Simulation summary

Zr2CaBaO6 (Amm2, orthorhombic), on the lattice of BaSrZr2O6; DFT (LDA); average electron effective mass: 0.82 m_e
CuCs2AsBr6 (Fm-3m, cubic); DFT-PBE (remark: doubtful: the gap is so narrow that the bands may be inverted); average electron effective mass: 0.25 m_e